Computed values

| compound | space group | case | theory | remark | total spin moment per cell [μB] | largest atomic spin magnetic moment [μB] |
|---|---|---|---|---|---|---|
| ordered ZnSe₀.₇₅Te₀.₂₅ | P3m1 | Cl replacing Se (site 1 of 3), 16.7% Cl-doped | DFT-PBEsol | doubtful | 0.098 | 0.030 |
| InGaO3 | R3c | Zn substituting for Ga, 12.5% Zn | r2SCAN+D3(BJ) | - | 1 | 0.110 |